Computed values

| Compound | Symmetry | lab value | Functional | Remark | net magnetic moment μ [μB per atom] |
|---|---|---|---|---|---|
| CsVO2Cl2 | Pnma | - | r²SCAN | - | 0.0 |
| BaZnGe | I41md | - | r²SCAN | - | 0.0 |
| Li2MgGa | Fm-3m | - | PBE | - | 0.0 |
| BiOI | P4/nmm | - | HSE06 | - | 0.0 |
| NaN2 | P4/mmm | - | r²SCAN | - | 0.0 |
| A15 V3Ga | - | - | PBEsol | the magnetic order is undecided | 0.1 |
| Sr2CuWO6 | I4/m | - | r²SCAN | - | 0.0 |
| FeBr3 | R-3 | - | r²SCAN+U+rVV10 | - | 0.0 |
| Bi2NiMnO6 | R-3 | Bi2NiMnO6 (C2): saturation moment per atom = 0.4 μB (bulk) | r²SCAN+U | - | 0.5 |
| Nb2AlC | R-3m | - | r²SCAN+rVV10 | - | 0.0 |
| Nb2SeI6 | Cc | - | r²SCAN+rVV10 | - | 0.0 |
| MgPtAu4 | Amm2 | - | r²SCAN | - | 0.0 |